Computed values

Calculations on Fe9Al2Zn (P-3m1, No. 164) with PBEsol+SOC (remark: doubtful: it includes the strain energy of another functional's geometry) yield a mixing energy relative to Fe3Zn and Fe3Al in the Pm-3m structure of -0.297 meV per atom.